Computed values

Within GGA-PBE, the FeSi-type ruthenium monosilicide(0 0 1) surface (11.8 Å film) is found to have a workfunction of 4.6 eV.